DFT results

chalcopyrite-type ZGP, Pd substitutional on Ge (PdGe), 1 in 8 by LDA => calculated widest gap near the Fermi level 0.388 eV, calculated gap between filled and empty levels 0.000 eV [experiment: undoped ZnGeP2 (I-42d): band gap = 2.2 eV]
rhombohedral Li₄SrBi₂ (space group R3̄m) by PET-MAD-S 1.6 (machine-learned potential) => lowest optical phonon at the zone centre (negative if imaginary) 44.99 cm⁻¹
orthorhombic Sn₃ZnO₄ (space group Amm2), two-dimensional crystal, 1 layer by BEEF-vdW (remark: doubtful) => electron affinity 2.7 eV
monoclinic CaZnP (space group C2/m), (110) surface, 3.7 Å film by HSEsol => ionization potential 4.3 eV
trigonal Hf₂Ni₄ZnAl (space group P3̄m1) by r2SCAN => density of states within about 0.4 eV of the Fermi level 0.566 states/eV per atom
Hf2Ti3Al2C3 (space group R-3m), Sc substituting for Ti (3-fold site), 1 in 12 by r2SCAN => substitution energy 0.4 eV
orthorhombic Pd₄Au₅ (space group Immm), (010) surface, 8.5 Å film by r2SCAN => calculated band gap 0.0 eV
β-sodium azide, neutral vacancy on the Na sublattice (VNa), 32-atom cell by BEEF-vdW => net spin moment of the cell 0.995 μB, largest spin moment on one atom 0.064 μB
Hg3ZnSe4 (space group I-42m), (100) surface, 15.0 Å film by N12-SX => electron affinity 5.3 eV
NbIr (space group P4/mmm), Y substituting for Nb, 1 in 16 by r2SCAN => lattice constant a 2.886 Å, lattice constant c 3.861 Å, mean distance from the doped site to its 12 nearest neighbours 2.928 Å, change in volume per atom 1.501 %
trigonal Fe₄Ir₇Ni (space group P3̄m1) by LDA => density of states within about 0.4 eV of the Fermi level 1.218 states/eV per atom, spin polarisation near the Fermi level 5.28 %, largest spin moment on one atom 2.408 μB
TiBi (space group P4/nmm), sheet, 2 layers by LDA => work function 4.6 eV
rhombohedral Ga₂Al₃BN₆ (space group R3), Fe substitutional on Ga (FeGa) (site 2 of 2), 1 in 8 by HSE06 (remark: doubtful: it includes the strain energy of another functional's geometry) => substitution energy 1.1 eV
SnMoSe₄, two-dimensional crystal by r2SCAN => lattice constant a 3.447 Å, lattice constant b 6.588 Å, height between the outermost atoms 3.320 Å
cubic manganese gallium nitride (space group Pm3̄m), In substitutional on Ga (InGa), 1 in 7 by r2SCAN => density of states within about 0.4 eV of the Fermi level 0.724 states/eV per atom, spin polarisation near the Fermi level -37.92 %, net spin moment of the cell 59.06 μB, largest spin moment on one atom 2.902 μB
Sc4AsTe3 (space group Cmmm), Ni substituting for As, 1 in 4 by r2SCAN => density of states within about 0.4 eV of the Fermi level 0.502 states/eV per atom